Computed values

hybrid DFT (HSE06) run on SmCsGeSe4 (P2_12_12_1) (remark: 4f levels left out) finished: computed energy band gap = 2.65 eV [observed: band gap = 2.2 eV (orthorhombic)]